Computed values

According to r2SCAN+rVV10, antipolar orthorhombic (Pbca) HfO2 with Gd on 6.25% of the cation sites and compensating vacancies on 1.56% of the O sites (clamped to the polar phase's (111) plane at +3% biaxial strain, in its own lowest orientation, one quasi-random Hf30Gd2O63 cell) has a mean atomic charge of Gd from Bader analysis of 2.22 e, a mean atomic charge of Hf from Bader analysis of 2.73 e and a mean atomic charge of O from Bader analysis of -1.37 e.